First-principles data

We ran r2SCAN on BiPtF7 [P21/c] and found that its volume is 14.8 Å³/atom.
When Ca2ScIrO6 [C2/m] is calculated with r2SCAN, the mean Bader effective charge QB of Ca is 1.61 e, the mean Bader effective charge QB of Sc is 2.07 e, the mean Bader effective charge QB of Ir is 2.06 e and the mean Bader effective charge QB of O is -1.23 e.
We ran r2SCAN on Hf2ZrGa4 [I4/mmm] and found that its calculated band gap including spin-orbit coupling is 0.00 eV.
When La2Ni3PtGa4 [P-4m2] is calculated with r2SCAN, the La 5d orbital occupancy per atom is 2.2, the barycentre of the filled part of the La 5d band referenced to the Fermi energy is -2.62 eV, the La 4f orbital occupancy per atom is 0.2, the barycentre of the filled part of the La 4f band referenced to the Fermi energy is -1.70 eV, the Ni 3d orbital occupancy per atom is 8.8 and the barycentre of the filled part of the Ni 3d band referenced to the Fermi energy is -1.83 eV.